crystal, symmetry, functional, result
AgHgVO4, C2, r2SCAN, "electrons per atom (filled shells, Ag 4d) 9.9; band centre from the valence band top (filled shells, Ag 4d) -1.72 eV; electrons per atom (filled shells, Hg 5d) 9.8; band centre from the valence band top (filled shells, Hg 5d) -5.73 eV; electrons per atom (filled shells, V 3d) 3.0; band centre from the valence band top (filled shells, V 3d) -3.87 eV"
ZrPd6Al, P4/mmm, r2SCAN, volume 15 Å³/atom
Na2Sc2MoO6, No. 12, r2SCAN+U, magnetisation 0.17 T
Na2ReF7, No. 15, r2SCAN, volume 13 Å³/atom
GdSbO2Br2, P4mm, r2SCAN+rVV10, distance to the next valence band of its spin 0.00 eV
ZrIrAs, No. 44, r2SCAN, states at Fermi level with spin-orbit coupling 0.33 per eV per atom
Ti4Ru5Ge, No. 123, r2SCAN, states at the Fermi level per eV per atom of its element (Ti 3d) 0.19; states at the Fermi level per eV per atom of its element (Ru 4d) 0.095; states at the Fermi level per eV per atom of its element (Ge 4s) 0.042; states at the Fermi level per eV per atom of its element (Ge 4p) 0.042
Na(O2)F2, No. 2, r2SCAN+rVV10, volume 12 Å³/atom